* polar orthorhombic (Pca21) Hf0.5Zr0.5O2 with Sc on 6.25% of the cation sites and compensating vacancies on 1.56% of the O sites, (001) film at 0% biaxial strain, one quasi-random Hf15Zr15Sc2O63 cell: r2SCAN+rVV10 effective coordination number of Sc 6.2, mean bond length of Sc 2.137 Å, effective coordination number of Hf 6.7, mean bond length of Hf 2.129 Å, effective coordination number of Zr 6.7, mean bond length of Zr 2.142 Å
* TiO2 in the rutile structure with Sc on 2 of the Ti sites and 1 O site left vacant in 8 formula units, film orientation: (110), biaxial strain: +2%, configuration: lowest-energy found, space group: Imm2: r2SCAN+rVV10 (remark: not checked against measurements; for one orientation of the dopants) effective coordination number of Sc 6, largest displacement of Sc from its ideal site 0.09 Å, largest displacement of O from its ideal site 0.18 Å
* Sc-doped monoclinic Hf0.5Zr0.5O2 (P21/c) with 6.25% of cation sites doped, charge-compensating O vacancies on 1.56% of O sites and uncompensated O vacancies on a further 1.56%, zero stress, one Hf15Zr15Sc2O62 special quasirandom structure (SQS): r2SCAN+rVV10 effective coordination number of Sc 5.8, mean bond length of Sc 2.115 Å, effective coordination number of Hf 6.5, mean bond length of Hf 2.123 Å, effective coordination number of Zr 6.6, mean bond length of Zr 2.137 Å
* rutile TiO2 with 2 Sc for Ti and 1 O vacancy in 8 formula units, lowest arrangement found, (110) film clamped to the lattice of IrO2, space group Imm2: r2SCAN+rVV10 (remark: not checked against measurements; for one orientation of the dopants) effective coordination number of Sc 6, largest displacement of Sc from its ideal site 0.08 Å, largest displacement of O from its ideal site 0.16 Å
* Sc,F-codoped polar orthorhombic ZrO2 (Pca2₁) with Sc on 3.12% of cation sites and F on 1.56% of anion sites, zero stress, one Zr31ScO63F special quasirandom structure (SQS): r2SCAN+rVV10 effective coordination number of Sc 6.9, mean bond length of Sc 2.149 Å, effective coordination number of Zr 6.7, mean bond length of Zr 2.146 Å, effective coordination number of O 3.4, mean bond length of O 2.144 Å
* Al–Sc co-doped polar o-phase Hf0.5Zr0.5O2 (Pca2_1) with Al on 3.12% and Sc on 3.12% of cation sites, compensated by vacancies on 1.56% of O sites, zero stress, one Hf15Zr15AlScO63 special quasirandom structure (SQS): r2SCAN+rVV10 effective coordination number of Sc 6.8, mean bond length of Sc 2.163 Å, effective coordination number of O 3.3, mean bond length of O 2.122 Å
* polar orthorhombic (Pca21) HfO2 with Sc on 12.5% of the cation sites and Ta on 12.5% of the cation sites, stress-free, one quasi-random Hf24Sc4Ta4O64 cell: r2SCAN+rVV10 effective coordination number of Sc 6.6, mean bond length of Sc 2.151 Å, effective coordination number of Hf 6.8, mean bond length of Hf 2.128 Å, effective coordination number of Ta 6.6, mean bond length of Ta 2.042 Å
* Sc-substituted polar orthorhombic ZrO2 with Sc on 6.25% of cation sites, having compensating vacancies on 1.56% and uncompensated vacancies on 1.56% of its O sites, zero stress, one Zr30Sc2O62 special quasirandom structure (SQS): r2SCAN+rVV10 effective coordination number of Sc 6.2, mean bond length of Sc 2.137 Å, effective coordination number of Zr 6.6, mean bond length of Zr 2.142 Å, effective coordination number of O 3.4, mean bond length of O 2.141 Å